First-principles data

Q: What does r2SCAN+rVV10//rev-vdW-DF2 give for HCHO adsorbed on Si-terminated IrSi(011) (axes b < a < c) (remark: the same calculation in rev-vdW-DF2 missed its lab check on binding energies)?
A: The harmonic free energy of adsorption at 10 Pa and 200 °C is -0.83 eV, the harmonic free energy of adsorption at 10 Pa and 300 °C is -0.57 eV and the harmonic free energy of adsorption at 10 Pa and 400 °C is -0.31 eV.

Task: estimate the DFT (PBEsol) result for polar orthorhombic (Pca21) HfO2 ((001) film at 0% biaxial strain, lowest unconstrained path found for polarization reversal in 32 formula units) (remark: not checked against measurements).
Answer: transition-state energy for polarization switching, relative to the initial polar state 34.8 meV per formula unit